## Fr₂Rb₂CuAg₃Te₄ (space group Cm)
HSEsol results
calculated band gap: 1.18 eV

## GeSiO₄ (space group Cmmm), biaxially strained by -1% in the (001) plane
hybrid DFT (HSE06) results
calculated band gap: 5.42 eV

## HfSb₂ (space group P4/nmm), under +6.75% shear between [110] and [001]
WC results
calculated band gap: 0.00 eV

## Pt2Cu3 (space group R-3m), -1.2% biaxial strain in the (0001) plane
DFT (r2SCAN) results
calculated band gap: 0.00 eV

## MgMnC₂O₆ (space group R3̄), -1.5% (101̄0) biaxial strain, out-of-plane dimension fixed
hybrid DFT (HSE06) results
calculated band gap: 5.41 eV

## scheelite-type YVO₄
HSEsol results
calculated band gap: 4.54 eV
measured: YVO4 (I41/amd): band gap 3.8 eV

## CdZn₃Se₃Te (space group R3m)
HISS results
calculated band gap: 2.24 eV

## V3TiC2Ge2 (space group P3m1)
HSE03 results
calculated band gap: 0.00 eV

## CaCdZn₂S₄ (space group Amm2), ε_[100] = +1.5%, uniaxial
hybrid DFT (HSE06) results
calculated band gap: 2.79 eV

## CdIn2SiO6 (space group R-3)
hybrid DFT (HSE06) results
calculated band gap: 2.77 eV

## HgCd₄SeTe₄ (space group R3m), biaxially strained by +0.75% in the (0001) plane
hybrid DFT (HSE06) results
calculated band gap: 0.78 eV

## wurtzite CdSe (space group P6₃mc), biaxially strained by +1.6% in the (112̄0) plane
B3PW91 results
calculated band gap: 1.52 eV
measured: unstrained CdSe (wurtzite, P63mc): band gap 1.73 eV (at Γ)

## ScZn₂BiO₆ (space group R3)
hybrid DFT (HSE06) results
calculated band gap: 2.92 eV

## Li2ZrSe3 (space group C2/m)
DFT (LDA) results
calculated band gap: 0.91 eV

## Sn₃GeSe₄ (space group Cm), at a pressure of 1 GPa
hybrid DFT (HSE06) results
calculated band gap: 0.83 eV

## NaTe (space group P1̄)
hybrid DFT (HSE06) results
calculated band gap: 1.41 eV

## InNbO₄ (space group F4̄3m)
hybrid DFT (HSE06) results
calculated band gap: 6.00 eV

## BAl₃P₃As (space group Pm)
optB88-vdW results
calculated band gap: 0.76 eV

## Pb₆S₃SeTe₂ (space group C2/m)
DFT (PBEsol) results
calculated band gap: 0.31 eV

## PtAl₅ (space group P3̄m1)
hybrid DFT (HSE06) results
calculated band gap: 0.00 eV

## LiLaS₂ (space group P3̄m1), at the lattice parameters of LiYS₂
SCAN0 results
calculated band gap: 3.43 eV

## Hf₃Si₂ (space group P4/mbm), biaxially strained by -1% in the (001) plane
HSE12s+SOC results
calculated band gap: 0.00 eV

## AgZnSbO₄ (space group I4̄)
r²SCANh+SOC results
calculated band gap: 1.54 eV

## CaSiF₆ (space group R3̄)
hybrid DFT (HSE06) results
calculated band gap: 10.16 eV

## MnNi₇ (space group Fm3̄m)
hybrid DFT (HSE06) results
calculated band gap: 0.00 eV

## BAl₃Sb₄ (space group P4̄m2)
DFT (LDA) results
calculated band gap: 0.20 eV

## CaIn₂S₃O (space group Cm)
DD-r²SCANH results
calculated band gap: 3.15 eV

## Mg₃ZrTi₂Pd₆ (space group Immm)
DFT (PBEsol) results
calculated band gap: 0.00 eV

## Ca3PCl3 (space group Pm-3m)
DFT (LDA) results
calculated band gap: 1.42 eV

## stannite-type CuMn2InSe4 (space group I-42m)
B3LYP results
calculated band gap: 2.08 eV

## Be₂AsP₇ (space group P1)
hybrid DFT (HSE06) results
calculated band gap: 0.72 eV

## LaIrH₆ (space group R3̄m)
hybrid DFT (HSE06) results
calculated band gap: 3.57 eV